(100)-oriented RbKS3 surface (#36), 7.4 Å film by DFT (r2SCAN) -> CBM depth below vacuum 2.71 eV